Computed values

At the r2SCAN level, GaSc2N3 (P-3m1, no. 164) shows a theoretical smallest direct gap of 2.449 eV.